* clean Mo(110) surface, surface Mo atom (bonded to 10 Mo, and to S of the adsorbate; level with the adsorbate-free surface's top heavy atom) beside reacted SF4 (split into S (on Mo) and 4 × F (on Mo)), adsorption density 0.89 nm⁻²: r²SCAN ΔSCF on r²SCAN+rVV10 geometries (remark: its lab check passed, but had no case like this; other products may be lower) Mo 3d5/2 BE (vs. E$_F$, one-point calibration to experiment) 227.78 eV, Mo 3d5/2 relative binding energy (substrate line set to zero) -0.11 eV, initial-state component of the Mo 3d5/2 binding energy shift with respect to the substrate line -0.03 eV, Mo 3d5/2 core-level shift from the substrate line (final-state part only) -0.08 eV